formula; system; theory; remark; highest charge state in which the defect is stable [e]; q_min (most negative stable charge) [e]
monoclinic hafnium(IV) oxide; defect pair of Zr incorporated on the Hf sublattice and Ta incorporated on the Hf sublattice (Zr_Hf–Ta_Hf); HSE06 hybrid DFT; shallow levels aren't counted; 1; -1